First-principles data

With DFT (r2SCAN), we obtain for a slab cut parallel to the (0001) plane of Mg2CuAl (ca. 13 Å thick, in the ordered crystal's own setting, outermost Mg sites occupied by Cd) a work function φ of 3.6 eV.